DFT results

Compound, Case, Functional, Remark, Stable charge state for EF from EV to EC in Al0.25Ga0.75N [e]
"interfacial Al dangling bond backed by three N, with O added, in Si3N4 on the polar faces of Al0.25Ga0.75N", "interface 1: metal-face Al0.25Ga0.75N(0001)/Si3N4, 0.7 Å into Al0.25Ga0.75N", r²SCAN, one site in one model; shallow levels aren't counted; a lower structure may be missing; the passivant also bonds to other atoms; the defect moves or rebonds away from this site, -1